Simulation summary

Ho3AsS2 in Immm by r²SCAN+rVV10 → formation energy -2.2 eV/atom
Cd23Mg8GeSe32 in P-42m by HSEsol → formation energy -0.9 eV/atom
Ta5W4 in I4/mmm by DFT-r2SCAN → formation energy -0.1 eV/atom
Ni2HfSi3 in I4/mmm by DFT-r2SCAN → formation energy -0.7 eV/atom